| Crystal | Symmetry | Case | Method | Remark | Result | measured |
|---|---|---|---|---|---|---|
| orthorhombic Mg2ZnO3 | Immm, No. 71 | (001)-oriented surface, 4.5 Å film | hybrid DFT (HSE06) | - | calculated band gap 1.75 eV | - |
| RuIr | P-6m2 | (11-20) surface, 5.5 Å film | MACE-MPA-0 (machine-learned potential) | - | surface energy 3.18 J/m2 | - |
| orthorhombic Th2CeO6 | Immm, No. 71 | neutral cerium vacancy, 36-atom cell, from the pure elements | SevenNet-l3i5+D3(BJ) (machine-learned potential) | - | defect formation energy 17.40 eV | - |
| tetragonal PdPb2 | I4/mcm, No. 140 | (101)-oriented surface, 11.3 Å film | DFT (PBE) | - | mean distance to the nearest neighbour 2.895 Å; distance between the film's outermost nuclei 9.690 Å; shortest distance between two atoms 2.785 Å | - |
| hexagonal ZrNiAl | P-62m, No. 189 | (10-10)-oriented surface, 17.9 Å film | DFT-LDA | doubtful: it includes the strain energy of another functional's geometry | surface energy 2.57 J/m2 | - |
| monoclinic TeSeO6 | P21/c, No. 14 | - | DFT (PBEsol) | doubtful | hole mass (harmonic mean over directions) 1.820 m_e | - |
| trigonal ordered Sn0.25Ge0.75 | P-3m1, No. 164 | substitutional indium on the germanium site (site 2 of 3), 1 in 24 | r2SCAN+D3(BJ)-ATM | doubtful: it includes the strain energy of another functional's geometry | substitution energy 0.59 eV | - |
| Hf2ZrS6 | - | two-dimensional (2D) nanosheet | RPBE | - | ionization energy 6.28 eV | - |
| Fe | Fm-3m | (110) surface, 12.0 Å film | DFT (PBEsol) | doubtful | mean distance to the nearest neighbour 2.335 Å; distance between the film's outermost nuclei 10.57 Å; shortest distance between two atoms 2.279 Å | - |
| triclinic SiO2 | P-1, No. 2 | substitutional bismuth on the silicon site (site 1 of 2), 1 in 12 | HSE06@PBE | - | calculated widest gap near the Fermi level 4.256 eV; calculated gap between filled and empty levels 1.571 eV; net spin moment of the cell 1 μB; largest spin moment on one atom 0.161 μB | undoped SiO2 (phase not stated): band gap 8.8 eV |
| tetragonal Sr2ZrNbO6 | P4/m, No. 83 | - | DFT (PBE) | - | calculated band gap 0.00 eV | - |
| alpha-SnO | P4/nmm, No. 129 | two-dimensional (2D) nanosheet, 3 layers | DFT-LDA | - | cleavage energy 0.49 J/m2 | - |
| orthorhombic ordered Ga0.75Al0.25P | Amm2, No. 38 | substitutional germanium on the phosphorus site (next to 4 Ga), 1 in 16 | DFT (PBE) | - | substitution energy 1.62 eV | - |
| La2Ti2O7 | Cmc21 | Fe substituting for Ti (site 2 of 2), 1 in 8 | DFT (r2SCAN) | - | net spin moment of the cell 4 μB; largest spin moment on one atom 2.989 μB | - |
| orthorhombic NbTi3O8 | Cmmm, No. 65 | - | WC | - | density of states within about 0.4 eV of the Fermi level 0.495 states/eV per atom | - |
| Fe5Co4Ni | P4/mmm | - | PET-OMat-S (machine-learned potential) | without LO-TO splitting | top optical phonon 268 cm-1 | - |